crystal	space group	system	functional	remark	vertical absorption energy for exciting a valence band electron to the defect at charge +4 [eV]
monoclinic HfO2	P21/c, no. 14	S-for-O substitution, O sublattice position coordinated by 3 Hf atoms, mean separation 2.08 Å, total spin magnetization 0 μB (charge state +4), 1 μB (charge state +3), metastable state of the +3 defect	DD-r2SCAN	it has rearranged away from the named sites; the same atoms are lower as another defect; a lower electronic state was found; one charge is never the lowest (negative U); the host also self-traps holes; such values missed their lab check	4.41